ωB97X-D3(BJ) run on the reactant complex of the gas-phase oxidative addition Mo(CH2CHCHCH2)2 + Si2H6 → Mo(CH2CHCHCH2)2(SiH3)2, triplet finished: net spin population on the first reactant's atoms = 1.77